First-principles data

Calculations on ordered InAs<sub>0.5</sub>Sb<sub>0.5</sub> (I-42d) with DFT (PBEsol) yield an enthalpy of formation of -0.13 eV per atom.
Calculations on BaBr<sub>6</sub>Ca<sub>2</sub> (P-31m) with DFT (PBEsol) yield an enthalpy of formation of -2.23 eV per atom.
With DFT (LDA), we obtain for Al<sub>2</sub>B<sub>2</sub>P<sub>3</sub>Sb (R3m) (remark: doubtful: it includes the strain energy of another functional's geometry) an enthalpy of formation of -0.17 eV per atom.
Calculations on AuS<sub>4</sub>ScSn (Imma) with MACE-MPA-0+D3(BJ) (machine-learned potential) yield an enthalpy of formation of -0.93 eV per atom.
With PET-OMat-S (machine-learned potential), we obtain for MnSe<sub>4</sub>Y<sub>2</sub> (Fd-3m) an enthalpy of formation of -1.48 eV per atom.
Calculations on Cu<sub>3</sub>Ir<sub>4</sub>Pd (C222) with DFT (r2SCAN) yield an enthalpy of formation of 0.13 eV per atom.
With DFT (PBEsol), we obtain for AlAuNb (P-6m2) an enthalpy of formation of -0.28 eV per atom.
With DFT (PBEsol), we obtain for Ca<sub>3</sub>O<sub>12</sub>Ru<sub>2</sub>Zn<sub>5</sub> (R32) an enthalpy of formation of -1.62 eV per atom.
With DFT (r2SCAN), we obtain for V2Au3 (P4/nmm) (remark: doubtful) an enthalpy of formation of -0.08 eV per atom.
With hybrid DFT (HSE06), we obtain for ordered CaBiO<sub>2</sub>I<sub>0.25</sub>Br<sub>0.5</sub>Cl<sub>0.25</sub> (P1) an enthalpy of formation of -1.99 eV per atom.
With DFT (r2SCAN), we obtain for CrO<sub>4</sub>Pb (I4<sub>1</sub>/a) an enthalpy of formation of -1.71 eV per atom. Experimentally, CrO4Pb (P21/c) has a formation enthalpy of -225.2 kcal/mol, or -1.628 eV/atom (single crystal, 298 K).
Calculations on CoFeMn<sub>10</sub>Ni<sub>8</sub> (I4/m) with DFT (r2SCAN) yield an enthalpy of formation of -0.26 eV per atom.
With PBEsol+SOC, we obtain for Br<sub>4</sub>CsGa (Pnma) an enthalpy of formation of -1.38 eV per atom.
With PET-OMAD-S+D3(BJ) (machine-learned potential), we obtain for InSb3Se2Te4 (Pm) an enthalpy of formation of -0.19 eV per atom.
Calculations on Au<sub>3</sub>InSn<sub>3</sub> (R-3) with SevenNet-0 (machine-learned potential) yield an enthalpy of formation of -0.15 eV per atom.
Calculations on Ba<sub>2</sub>PSbSn (P2<sub>1</sub>/m) with TM (remark: doubtful: it includes the strain energy of another functional's geometry) yield an enthalpy of formation of -0.85 eV per atom.
With PET-MAD-S 1.6 (machine-learned potential), we obtain for ordered In<sub>0.2</sub>Al<sub>0.8</sub>P<sub>0.6</sub>As<sub>0.4</sub> (Imm2) an enthalpy of formation of -0.61 eV per atom.
With MACE-MPA-0 (machine-learned potential), we obtain for Ho<sub>2</sub>O<sub>2</sub>Sb (I4/mmm) an enthalpy of formation of -2.85 eV per atom.
With MACE-MPA-0 (machine-learned potential), we obtain for Se<sub>3</sub>Te<sub>5</sub>V<sub>9</sub> (P1) an enthalpy of formation of -0.42 eV per atom.
Calculations on BiNaRbTl (R3m) with DFT (r2SCAN) yield an enthalpy of formation of -0.39 eV per atom.
Calculations on AuNb (Cmme) with DFT (r2SCAN) yield an enthalpy of formation of -0.15 eV per atom.
Calculations on Co<sub>4</sub>Pd (P-3m1) with DFT (r2SCAN) yield an enthalpy of formation of 0.05 eV per atom.
Calculations on beta-BiNbO<sub>4</sub> with hybrid DFT (HSE06) (remark: doubtful: it includes the strain energy of another functional's geometry) yield an enthalpy of formation of -2.13 eV per atom.
With DFT (PBEsol), we obtain for AuCuNi<sub>2</sub> (I-4m2) an enthalpy of formation of 0.05 eV per atom.
With DFT (r2SCAN), we obtain for PdCo3SiGe3 (Cm) an enthalpy of formation of -0.12 eV per atom.
Calculations on LaTiSb2 (P4/nmm) with OFR2 (remark: doubtful: it includes the strain energy of another functional's geometry) yield an enthalpy of formation of -0.88 eV per atom.
Calculations on Li<sub>2</sub>SSeSiTe<sub>2</sub>Zn (P1) with DFT (PBEsol) yield an enthalpy of formation of -0.68 eV per atom.
With MACE-MPA-0 (machine-learned potential), we obtain for Pd3PtNi4Ge2Ti2 (I4mm) an enthalpy of formation of -0.43 eV per atom.
Calculations on AlRu<sub>4</sub>Ta<sub>3</sub> (P4/mmm) with DFT (r2SCAN) yield an enthalpy of formation of -0.55 eV per atom.
Calculations on KRbCdCl2Br2 (Cmcm) with MS1 yield an enthalpy of formation of -1.61 eV per atom.
Calculations on Mg2Cd3Te5 (Imm2) with DFT (PBEsol) yield an enthalpy of formation of -0.56 eV per atom.
With MACE-MPA-0 (machine-learned potential), we obtain for Ag<sub>3</sub>Cu<sub>2</sub> (P4/nmm) an enthalpy of formation of 0.03 eV per atom.